crystal	symmetry	case	theory	remark	result
β-silicon nitride	P6_3/m	pair made of a C atom occupying a Si lattice site and a missing Si atom, q = -4, point group C1	r2SCAN	the structure may be metastable in r2SCAN; further local modes may be missing	length of the shortest C–N bond at the defect center 1.247 angstrom; net μ_spin 0 Bohr magnetons
SiO2(101) (α-cristobalite, single SiOH: 4.9 nm⁻²)	-	C atom (in C10H24N3W; bonded to N and 3 C; one of 2 alike) of the adsorbed product of the step O-H* + W(NtBu)2(NMe2)2 → O-W(NtBu)2(NMe2)* + HNMe2, 0.61 nm⁻² coverage	r²SCAN+rVV10	the product may have lower forms	internuclear distance of the carbon-nitrogen bond 1.45 angstrom; length of the C–C bond 1.53 angstrom; height z (z = 0 at the top heavy atom of the adsorbate-free surface) 2.6 angstrom
O(2×2)/Ru(0001) surface with hcp-site O at 1/4 ML coverage	-	C atom (bonded to 2 N, and to O of the surface) of intact adsorbed 1,3-dimethylimidazol-2-ylidene, 0.99 nm⁻² coverage	r²SCAN+rVV10	a bond of the surface opens	internuclear distance of the carbon-nitrogen bond 1.43 angstrom; C–O bond length to the surface 1.25 angstrom; height z (z = 0 at the top heavy atom of the adsorbate-free surface) 0.8 angstrom
beta-gallium oxide	C2/m	pair made of a C atom occupying an O lattice site and a N atom occupying an O lattice site, q = +3, 3-coordinate O site, point group C1	PBEsol at r²SCAN's lattice	the structure may be metastable in r2SCAN	C-N bond distance at the defect site 1.296 angstrom
gaseous (tert-butylimido)tris(dimethylamido)tantalum (Ta(NtBu)(NMe2)3)	-	C atom (bonded to N and 3 C), isolated-molecule calculation	r²SCAN+rVV10	-	internuclear distance of the carbon-nitrogen bond 1.43 angstrom; length of the C–C bond 1.53 angstrom
gaseous tert-butylamine (tBuNH2)	-	C atom (bonded to N and 3 C), isolated molecule	r²SCAN+rVV10	-	internuclear distance of the carbon-nitrogen bond 1.47 angstrom; length of the C–C bond 1.53 angstrom
gaseous methyl isocyanide (CNMe)	-	C atom (bonded to N), isolated molecule	r²SCAN+rVV10	-	internuclear distance of the carbon-nitrogen bond 1.17 angstrom
m-hafnium oxide	-	pair made of a C atom occupying an O lattice site and a N atom occupying an O lattice site, q = +2, 3-coordinate O site, point group C1	RPBE at r²SCAN's lattice	-	C-N bond distance at the defect site 1.249 angstrom
wurtzite aluminum nitride	-	interstitial C, Cs geometry, charge q = -2	HSE06 at r²SCAN's lattice	-	C-N bond distance at the defect site 1.523 angstrom
c-boron nitride	-	pair made of a C atom occupying a B lattice site and a C atom occupying a B lattice site, Cs geometry, charge q = +1	RPBE at r²SCAN's lattice	-	length of the shortest C–N bond at the defect center 1.428 angstrom; mean C–N distance over 3 neighbors of the defect C with the longer nearest-N distance 1.457 angstrom
bare NiAl(110)	-	C atom (bonded to N and 2 C; 3.2 Å above the adsorbate-free surface's top heavy atom) of intact adsorbed benzotriazole, coverage 1.08 per nm²	r²SCAN+rVV10	-	internuclear distance of the carbon-nitrogen bond 1.37 angstrom; lower end of the C–C bond-length range 1.39 angstrom; length of the longest carbon–carbon bond 1.41 angstrom
gaseous acetonitrile (MeCN)	-	C atom (bonded to N and C), isolated-molecule calculation	r²SCAN+rVV10	-	internuclear distance of the carbon-nitrogen bond 1.15 angstrom; length of the C–C bond 1.45 angstrom
gaseous bis(tert-butylamino)silane (SiH2(NHtBu)2)	-	C atom (bonded to N and 3 C; one of 2 alike), isolated-molecule calculation	r²SCAN+rVV10	-	internuclear distance of the carbon-nitrogen bond 1.47 angstrom; length of the C–C bond 1.53 angstrom